Calculated properties

amorphous Al2O3 surface at a coverage of 7.2 OH per nm², surface Al atom (bonded to 5 O, and to N of the adsorbate; 1.9 Å below the adsorbate-free surface's top heavy atom) beside reacted Al(NMe2)3 (turned into C6H19AlN3 (with H from the slab, on Al and O)), coverage = 0.90/nm2 | HSE06 ΔSCF on r²SCAN+rVV10 geometries (remark: its lab check passed, but had no case like this; one small patch, and a learned potential made the glass; the surface is metastable, as it has a lower form; other products may be lower) | core-level Al 2p3/2 binding-energy shift (relative to the substrate's own line) 0.43 eV
pristine NiAl(110), surface Al atom (bonded to 6 Ni and 4 Al, and to Cl of the adsorbate; 0.1 Å below the adsorbate-free surface's top heavy atom; one of 3 alike) beside reacted WCl6 (split into Cl4W (on Al and Ni) and 2 × Cl (on Al and Ni)), coverage = 1.08/nm2 | r²SCAN ΔSCF on r²SCAN+rVV10 geometries (remark: its lab check passed, but had no case like this; other products may be lower) | core-level Al 2p3/2 binding-energy shift (relative to the substrate's own line) 0.46 eV | initial-state part of the Al 2p3/2 shift (relative to the substrate's own line) 0.59 eV | final-state (screening) part of the Al 2p3/2 shift (relative to the substrate's own line) -0.13 eV
AlN (0001) face with adsorbed fluorine (F/top-layer Al atomic ratio = 0.75), surface Al atom (bonded to 3 N, and to C of the adsorbate; 1.7 Å below the adsorbate-free surface's top heavy atom) beside reacted AlMe2Cl (split into C2H6Al (on Al and F) and Cl (on Al)), coverage = 1.00/nm2 | HSE06 ΔSCF on r²SCAN+rVV10 geometries (remark: its lab check passed, but had no case like this; the slab has an unscreened polarization field; the slab's own field lowers the top's lines by roughly 0.55 eV against the substrate's; other products may be lower) | core-level Al 2p3/2 binding-energy shift (relative to the substrate's own line) 0.05 eV
pristine RuAl(110), surface Al atom (bonded to 6 Ru and 4 Al, and to Mg of the adsorbate; 0.1 Å below the adsorbate-free surface's top heavy atom) beside reacted MgCp2 (split into C5H5Mg (on Al and Ru) and C5H5 (on Ru)), coverage = 1.00/nm2 | r²SCAN ΔSCF on r²SCAN+rVV10 geometries (remark: its lab check passed, but had no case like this; other products may be lower) | core-level Al 2p3/2 binding-energy shift (relative to the substrate's own line) 0.05 eV | initial-state part of the Al 2p3/2 shift (relative to the substrate's own line) 0.24 eV | final-state (screening) part of the Al 2p3/2 shift (relative to the substrate's own line) -0.19 eV